- Rh₂LaB₂N (No. 139), (100) face, 9.7 Å slab: DFT-HSE06 (remark: doubtful: this k-mesh is coarse for a metal) WF 3.79 eV
- Bi₂SrBaLi₂ (No. 12): LC-ωPBE G_VRH 27.74 GPa, polycrystalline Young's modulus (Hill) 65.41 GPa, ν (Hill average) 0.179, aggregate compressional wave velocity VP 3.451 km s⁻¹, speed of sound (shear waves, polycrystal) 2.158 km s⁻¹, elastic-constant Debye temperature TD 226.5 K
- ZrKF₅ (No. 71), neutral Oᵢ defect, relative to the pure elements, supercell of 28 atoms: DFT-PBEsol (remark: doubtful) E_form 2.23 eV
- Al₂IrSc (No. 63), (001) face, 3.5 Å slab: r²SCAN+SOC average DOS within approximately ±0.2 eV of the Fermi level 0.652 states/eV per atom
- Al₅P₂Sb₃ (No. 119), (100) face, 6.2 Å slab: DFT-r2SCAN avg. NN distance rNN 2.484 angstrom, vertical distance between the film's topmost and bottommost nuclei 4.864 angstrom, minimum interatomic distance 2.358 angstrom
- NiIrScY (No. 216), (110) face, 4.6 Å slab: DFT-r2SCAN computed energy gap 0.00 eV
- 16H polytype of CdI₂ (No. 186), freestanding sheet, 1L nanosheet: r²SCAN+D3(BJ) cleaving energy 0.19 J/m^2
- Fe₂WMn₃B₄ (No. 38): SevenNet-l3i5 (machine-learned potential) G_VRH 103.9 GPa, polycrystalline Young's modulus (Hill) 274.5 GPa, highest zone-center phonon frequency of the computed cell 692.0 1/cm, E_mix (ref. Mn₂FeB₂ and W₂FeB₂, both P4/mbm) 10.10 meV/atom, ν (Hill average) 0.321, aggregate compressional wave velocity VP 6.581 km s⁻¹
- Pt₆Pd₂Si (No. 71): PET-MAD-S 1.6 (machine-learned potential) cell volume per atom 14.9 Å³ per atom
- α2-AlTi₃, Zn_Ti defect, on 1 of 18 sublattice sites: MS-PBEl (remark: doubtful: it includes the strain energy of another functional's geometry) substitution energy E_sub 0.24 eV
- GaCuAuSc (No. 216): DFT-r2SCAN average DOS within approximately ±0.4 eV of the Fermi level 0.336 states/eV per atom
- CrTi₅N₆ (No. 12), (010) face, 13.3 Å slab: PET-OMat-S (machine-learned potential) (remark: not the ground state) specific surface energy 2.50 J/m^2
- BiSn₂Au₃ (No. 11), (010) face, 8.4 Å slab: DFT-PBEsol avg. NN distance rNN 2.788 angstrom, vertical distance between the film's topmost and bottommost nuclei 7.003 angstrom, minimum interatomic distance 2.707 angstrom
- NbTi₃Ge₅Si₃ (No. 3), neutral V_Ge defect (next to 5 Ge, 2 Nb and 3 Ti), relative to the pure elements, supercell of 36 atoms: WC (remark: doubtful: it includes the strain energy of another functional's geometry) E_form 1.81 eV
- IrMoZrHf (No. 216), (110) face, 11.5 Å slab: r²SCAN+SOC average DOS within approximately ±0.2 eV of the Fermi level 0.888 states/eV per atom
- BiNbO4 (P-1), Gd substituting for Nb (site 2 of 2), 1 in 4: PBEsol+SOC total spin moment ms of the cell 6.954 μB, highest spin moment of any atom 6.733 μB, max. abs. orbital moment on a single atom 0.014 μB